crystal & symmetry & functional & result \\
\hline
ordered Cd$_{0.5}$Zn$_{0.5}$Se & Cm, no. 8 & r2SCAN+rVV10 & average Bader volume per Cd atom 21.6 Å^3; average Bader volume per Zn atom 14.8 Å^3; average Bader volume per Se atom 32.2 Å^3 \\
hureaulite (Mn$_{5}$(HPO$_{4}$)$_{2}$(PO$_{4}$)$_{2}$·4H$_{2}$O) & - & hybrid DFT (HSE06) & largest absolute integrated magnetization in any Mn atomic sphere 4.28 μ_B \\
Ba$_{3}$Ga$_{2}$N$_{4}$ & Pnna, no. 52 & DFT (r2SCAN) & electron effective mass along the b axis 0.30 m0; effective mass of electrons along the crystallographic c axis 0.42 m0; electron effective mass along a 0.71 m0 \\
ordered Mg$_{0.5}$Zn$_{1.5}$Ag & C2/m, no. 12 & DFT (r2SCAN) & principal EFG component V$_{zz}$ at the Mg site 0.47 ×10²¹ V/m²; Mg-site field-gradient asymmetry parameter 0.48; size of the Mg NMR quadrupolar coupling C$_{Q}$ 2.25 MHz; highest nuclear quadrupole resonance frequency of magnesium 0.649 MHz \\